Calculated properties

When a substitutional bismuth impurity at the tin site in Au8Sn in I4/mmm, tetragonal (1 out of 8) is calculated with WC, the density of states N(E) averaged over approximately E_F ± 0.4 eV is 0.304 states/eV per atom.

When Yb2MnSe4 in I4_1/amd, tetragonal is calculated with PBEsol+SOC (remark: doubtful; 4f moments left out), the density of states N(E) averaged over approximately E_F ± 0.4 eV is 0.029 states/eV per atom, the largest atomic spin magnetic moment is 4.136 Bohr magnetons and the maximum on-site orbital magnetic moment (absolute value) is 0.013 Bohr magnetons.

When Zn substituting for Au in Nb3Au2 in I4/mmm (1 in 10) is calculated with BLYP, the density of states N(E) averaged over approximately E_F ± 0.4 eV is 0.642 states/eV per atom.

When a neutral Co-on-Nb antisite in NbCoAs in Pnma (24-atom cell) is calculated with r2SCAN+rVV10, the density of states N(E) averaged over approximately E_F ± 0.4 eV is 0.522 states/eV per atom, the DOS spin polarization near E_F is 0.90 %, the net μ_spin per cell is 7.448 Bohr magnetons and the largest atomic spin magnetic moment is 1.730 Bohr magnetons.

When a substitutional lithium impurity at the cobalt site in Co3Si in P6_3/mmc, hexagonal (1 out of 18) is calculated with HSE06, the density of states N(E) averaged over approximately E_F ± 0.4 eV is 0.373 states/eV per atom.

When HfTa3N6 in P21/m is calculated with OFR2, the density of states N(E) averaged over approximately E_F ± 0.4 eV is 0.224 states/eV per atom.

We ran r²SCAN on Zr2Ta3Ir in P63/mmc and found that its density of states N(E) averaged over approximately E_F ± 0.4 eV is 0.656 states/eV per atom.

We ran HISS on a substitutional yttrium impurity at the hafnium site in HfCrSi in Pnma, orthorhombic (1 out of 8) and found that its density of states N(E) averaged over approximately E_F ± 0.4 eV is 0.255 states/eV per atom.

We ran HSE06 on CaCu2Si in P6_3/mmc, hexagonal (remark: doubtful) and found that its density of states N(E) averaged over approximately E_F ± 0.4 eV is 0.242 states/eV per atom.

When Au5Cu4Ga2 in C2/m, monoclinic is calculated with r2SCAN-L, the density of states N(E) averaged over approximately E_F ± 0.4 eV is 0.288 states/eV per atom.

We ran r²SCAN on a substitutional tin impurity at the bismuth site (5-fold site) in Ba2SrPd4Bi3 in C222, orthorhombic (1 out of 9) and found that its density of states N(E) averaged over approximately E_F ± 0.4 eV is 0.455 states/eV per atom.

When a substitutional nitrogen impurity at the carbon site (site 7 of 8) in TaSi7C8 in R3m, rhombohedral (x_N = 3.12%) is calculated with PBEsol, the density of states N(E) averaged over approximately E_F ± 0.4 eV is 0.135 states/eV per atom.

When a neutral In vacancy (site 4 of 6) in In6P2As3Sb in P3m1 (36-atom cell) is calculated with r2SCAN+SOC, the density of states N(E) averaged over approximately E_F ± 0.4 eV is 0.342 states/eV per atom.

When Y substituting for Pd in Pd in Fm-3m (1 in 27) is calculated with LDA, the density of states N(E) averaged over approximately E_F ± 0.4 eV is 1.554 states/eV per atom.

When a substitutional tin impurity at the germanium site in Sc5Ge2Te2 in Cmce, orthorhombic (1 out of 8) is calculated with r²SCAN, the density of states N(E) averaged over approximately E_F ± 0.4 eV is 0.791 states/eV per atom.

We ran HSE06 on Ag2Cu in P3m1 and found that its density of states N(E) averaged over approximately E_F ± 0.4 eV is 0.227 states/eV per atom.

When LaIr2Al3 in Cmcm, orthorhombic is calculated with r2SCAN+D3(BJ)-ATM, the density of states N(E) averaged over approximately E_F ± 0.4 eV is 0.434 states/eV per atom.

We ran r2SCAN+SOC on a neutral vacancy on the platinum sublattice in BaMg2PtSi in I4mm, tetragonal (25 atoms per supercell) (remark: doubtful: the average over energy may be far from the value at the Fermi level itself, and can even change the other way) and found that its density of states N(E) averaged over approximately E_F ± 0.4 eV is 0.394 states/eV per atom.

We ran HSE06 on A15 Nb3Si and found that its density of states N(E) averaged over approximately E_F ± 0.4 eV is 0.911 states/eV per atom.

When a neutral vacancy on the silicon sublattice (4-fold site) in RhSi2 in Cmce, orthorhombic (48 atoms per supercell) is calculated with SOGGA, the density of states N(E) averaged over approximately E_F ± 0.4 eV is 0.356 states/eV per atom.

When a substitutional titanium impurity at the nickel site in Cu3Au-type Ni3Sn (1 out of 24) is calculated with HSEsol, the density of states N(E) averaged over approximately E_F ± 0.4 eV is 0.360 states/eV per atom.

When Hf3Ni4Si4 in Immm is calculated with r²SCAN, the density of states N(E) averaged over approximately E_F ± 0.4 eV is 0.345 states/eV per atom.

When a neutral In-on-Rh antisite in Rh6In3B2Sn2 in P-62m (26-atom cell) is calculated with r²SCAN, the density of states N(E) averaged over approximately E_F ± 0.4 eV is 0.280 states/eV per atom.

When HfAgGe2 in P4/nmm, tetragonal is calculated with PBEsol, the density of states N(E) averaged over approximately E_F ± 0.4 eV is 0.373 states/eV per atom.